Computed values

Crystal & Space group & System & Method & Remark & Substitutional energy [eV] \\
\hline
Mg$_2$AuAg & No. 123 & Ca incorporated on the Mg sublattice, 1 in 16 & r2SCAN+SOC & - & 0.13 \\
HfZr$_2$MoC$_4$ & No. 160 & Mn incorporated on the Mo sublattice, 1 in 4 & PBEsol & - & 1.24 \\
ordered Ga$_{0.8}$Al$_{0.2}$As & No. 119 & Ge incorporated on the As sublattice (site 1 of 3), 1 in 15 & r2SCAN+SOC & doubtful: it includes the strain energy of another functional's geometry & 1.81 \\
Ti$_8$C$_5$ & No. 166 & Ta incorporated on the Ti sublattice (3-fold site), 1 in 16 & r2SCAN & - & 0.29 \\
KNCO & R3m & Ge substituting for N, 1 in 16 & PBEsol & - & 4.31 \\
Cd$_3$Zn$_3$Se$_2$Te$_4$ & No. 156 & Mn incorporated on the Zn sublattice (site 2 of 3), 1 in 9 & PBEsol & - & 0.94 \\
LaCuO$_3$ & No. 167 & Y incorporated on the La sublattice, 1 in 8 & optB88-vdW & doubtful: it includes the strain energy of another functional's geometry & 0.22 \\
mcbirneyite (copper(II) orthovanadate) & - & W incorporated on the vanadium sublattice, 1 in 4 & r2SCAN+rVV10 & doubtful: it includes the strain energy of another functional's geometry & 0.81 \\